diamond cubic elemental silicon, fluorine–carbon complex (Fᵢ–C(Si)), μ_tot(q = 0) = 1 μB, μ_tot(q = -1) = 0 μB, q = -1 in a metastable atomic configuration by DD-r2SCAN (remark: one charge is never the lowest (negative U); one charge would lose its carrier to a band; such barriers missed their lab check, and real ones can be far lower) → classical barrier for electron capture at charge state 0 (configuration-coordinate diagram) 0.09 eV
cubic Y2O3 (Ia-3), Bi on Y's site, on the Y site with 6 O neighbours at a mean 2.28 Å, net spin 0 μB at charge -2 and 1 μB at charge -3, in a metastable form at charge -3 by HISS (remark: one charge is never the lowest (negative U); such barriers missed their lab check, and real ones can be far lower) → classical barrier for electron capture at charge state -2 (configuration-coordinate diagram) 0.38 eV
c-diindium trioxide, iridium at the indium position, In site, CN = 6 (O), d_avg = 2.18 Å, M = 2 μB (q = +2), 1 μB (q = +1) by DD-r2SCAN (remark: from an extrapolated curve; such barriers missed their lab check, and real ones can be far lower) → classical barrier for electron capture at charge state +2 (configuration-coordinate diagram) 0.34 eV
α-quartz silicon(IV) oxide, copper–boron complex (Cuᵢ–B(Si)), net magnetization 0 μB (q = 0), 1 μB (q = -1) by DD-r2SCAN (remark: one charge is never the lowest (negative U); from an extrapolated curve; such barriers missed their lab check, and real ones can be far lower) → classical barrier for electron capture at charge state 0 (configuration-coordinate diagram) 0.14 eV, non-radiative electron-capture barrier by Marcus theory, starting from charge state 0 0.17 eV
wurtzite AlN (P63mc), Si on Al's site next to a vacancy of N, net spin 1 μB at charge -1 and 0 μB at charge -2, in a metastable form at charge -2 by DD-r2SCAN (remark: one charge is never the lowest (negative U); a lower electronic state was found; such barriers missed their lab check, and real ones can be far lower) → classical barrier for electron capture at charge state -1 (configuration-coordinate diagram) 0.01 eV, non-radiative electron-capture barrier by Marcus theory, starting from charge state -1 0.01 eV
hafnium zirconate (Pc), germanium at the hafnium position, net magnetization 0 μB (q = 0), 1 μB (q = -1) by HISS (remark: one charge is never the lowest (negative U); one vibration describes it poorly; from an extrapolated curve; such barriers missed their lab check, and real ones can be far lower) → classical barrier for electron capture at charge state 0 (configuration-coordinate diagram) 0.06 eV, non-radiative electron-capture barrier by Marcus theory, starting from charge state 0 0.03 eV
wurtzite gallium mononitride, lithium–aluminum complex (Li(Ga)–Al(Ga)), net magnetization 2 μB (q = 0), 1 μB (q = -1) by DD-r2SCAN (remark: from an extrapolated curve; such barriers missed their lab check, and real ones can be far lower) → classical barrier for electron capture at charge state 0 (configuration-coordinate diagram) 1.54 eV, non-radiative electron-capture barrier by Marcus theory, starting from charge state 0 1.75 eV, height of the crossing point above the initial-state minimum in the configuration coordinate diagram, hole capture at q = -1 0.05 eV, Marcus hole-capture barrier, q = -1 0.02 eV
beta-trisilicon tetranitride, vacancy–carbon complex (V(N)–C(Si)), N sublattice position coordinated by 3 Si atoms, mean separation 1.74 Å, total spin magnetization 0 μB (charge state -1), 1 μB (charge state -2), metastable state of the -1 defect by DD-r2SCAN (remark: such barriers missed their lab check, and real ones can be far lower) → classical barrier for electron capture at charge state -1 (configuration-coordinate diagram) 0.94 eV, non-radiative electron-capture barrier by Marcus theory, starting from charge state -1 0.82 eV
alpha-Al2O3 (R-3c), Si on Al's site, net spin 0 μB at charge -1 and 1 μB at charge -2 by DD-r2SCAN (remark: it has rearranged away from the named sites; such barriers missed their lab check, and real ones can be far lower) → classical barrier for electron capture at charge state -1 (configuration-coordinate diagram) 0.26 eV
antiferrodistortive strontium titanium trioxide, aluminum at the titanium position, net magnetization 1 μB (q = 0), 0 μB (q = -1) by HSE06 (remark: one charge is never the lowest (negative U); depends on the cell's size; may include a distortion of the host itself; such barriers missed their lab check, and real ones can be far lower) → classical barrier for electron capture at charge state 0 (configuration-coordinate diagram) 0.82 eV
monoclinic zirconium(IV) oxide, arsenic at the zirconium position, net magnetization 0 μB (q = +1), 1 μB (q = 0) by HSE06 (remark: one charge is never the lowest (negative U); one vibration describes it poorly; from an extrapolated curve; such barriers missed their lab check, and real ones can be far lower) → classical barrier for electron capture at charge state +1 (configuration-coordinate diagram) 0.05 eV
anatase TiO2 (I41/amd), Ni on Ti's site, net spin 1 μB at charge +1 and 0 μB at charge 0 by HISS (remark: the same atoms are lower as another defect; a lower electronic state was found; such barriers missed their lab check, and real ones can be far lower) → classical barrier for electron capture at charge state +1 (configuration-coordinate diagram) 0.63 eV, non-radiative electron-capture barrier by Marcus theory, starting from charge state +1 0.43 eV